First-principles data

When Zr at the Mo(110)/bcc Ta(110) coincidence interface (energetically most stable site, one solute per 0.63 nm², matched 9:8 in surface cells, 19.5° rotated, Ta at 1.1% and 1.1% strain) is calculated with r²SCAN (remark: an idealized interface, with no sites tried inside the Ta; an atom of the conductor has entered the other material), the closest Zr-Mo separation at the solute atom is 2.76 angstrom, the Zr solute charge from Bader analysis is 1.18 e, the atomic magnetic moment of the Zr solute, Hirshfeld partitioning is 0.00 Bohr magnetons and the site volume of the Zr solute from Voronoi tessellation is 16.3 Å³.